Calculated properties

At the BEEF-vdW level, KAl₂TaO₆ (R-3) shows a ΔE_f of -2.6 eV per atom.
At the PET-OMat-S (machine-learned potential) level, Si2CAs4 (Aea2) shows a ΔE_f of 0.5 eV per atom.
According to r²SCAN, Ru₅Ir (Amm2) (remark: doubtful: it includes the strain energy of another functional's geometry) has a ΔE_f of 0.0 eV per atom.
According to r²SCAN, Ga5N2As2Sb (Cm) has a ΔE_f of -0.2 eV per atom.
At the SevenNet-0 (machine-learned potential) level, ZnPtF6 (P-31c) shows a ΔE_f of -1.7 eV per atom.
According to LDA, triiron nitride (P-6m2) (remark: doubtful: it includes the strain energy of another functional's geometry) has a ΔE_f of -0.3 eV per atom.
According to LDA, Zr3IrCoNiAl3 (P-6) (remark: doubtful: it includes the strain energy of another functional's geometry) has a ΔE_f of -0.7 eV per atom.
According to PET-OMat-S (machine-learned potential), V5Pt7 (C2/m) has a ΔE_f of -0.5 eV per atom.
According to vdW-DF-cx, Pt₃Ag₅ (P4/mmm) (remark: doubtful: it includes the strain energy of another functional's geometry) has a ΔE_f of 0.0 eV per atom.
According to AM05, Au₂Te₂Se (C2/m) (remark: doubtful: it includes the strain energy of another functional's geometry) has a ΔE_f of 0.0 eV per atom.
At the r2SCAN+D3(BJ) level, C₃H₅NTe₂ (P-1) shows a ΔE_f of 0.1 eV per atom.
At the PET-MAD-S 1.6 (machine-learned potential) level, PbZnS₂ (P3m1) shows a ΔE_f of -0.7 eV per atom.
At the HSE06 level, Zn5Ir6Al (Immm) shows a ΔE_f of -0.4 eV per atom.
At the BEEF-vdW level, BaLi₄GeSi₂ (P4/mmm) shows a ΔE_f of -0.2 eV per atom.
According to MACE-MPA-0 (machine-learned potential), Mn₂Co₃Si (P-3m1) has a ΔE_f of -0.3 eV per atom.
According to r2SCAN+rVV10, Mn2GeBr6 (C2/m) has a ΔE_f of -1.2 eV per atom.
At the PBEsol level, WFeCo₆ (P4/mmm) (remark: not the ground state) shows a ΔE_f of 0.0 eV per atom.
At the r2SCAN+D3(BJ) level, TaWS2Se2 (P-3m1) shows a ΔE_f of -0.9 eV per atom.
According to RPA@r2SCAN, AuZn₂Pd (P4/mmm) (remark: doubtful: it includes the strain energy of another functional's geometry) has a ΔE_f of -0.4 eV per atom.
At the PBEsol level, Ag₂ZnSnS₃Te (Cm) (Cm order with 50% unlike pairs) shows a ΔE_f of -0.3 eV per atom.
At the r²SCAN level, K2BiRuO6 (Fm-3m) shows a ΔE_f of -1.3 eV per atom.
According to PET-OMat-S (machine-learned potential), ZrNiRh2 (Pmmm) has a ΔE_f of -0.6 eV per atom.
According to PBEsol, HgZn₇S₇Se (P3m1) has a ΔE_f of -0.7 eV per atom.
According to HSE06, Cs₂Pb₂AsP (R3m) has a ΔE_f of -0.3 eV per atom.
According to PBE+U, NaCo4F13 (I-4) has a ΔE_f of -2.2 eV per atom.
According to MS-B86bl, NiCo₃Al₄ (P4/mmm) has a ΔE_f of -0.6 eV per atom.
At the MACE-MPA-0 (machine-learned potential) level, Fe₈Rh₃Pd₂Ni₃ (Amm2) shows a ΔE_f of 0.0 eV per atom.
At the r²SCAN level, CaGeTe₂ (Imma) shows a ΔE_f of -0.9 eV per atom.
According to LDA, Be₂HgZnSeTe₃ (Pmm2) has a ΔE_f of -0.3 eV per atom.
According to PET-OMAD-S (machine-learned potential), Ga₂Al₃P₅ (Cm) has a ΔE_f of -0.5 eV per atom.
According to MS-PBEl, Mg4HgTe5 (R-3m) has a ΔE_f of -0.7 eV per atom.
At the r²SCAN level, TaSi₃C₄ (Amm2) shows a ΔE_f of 0.0 eV per atom.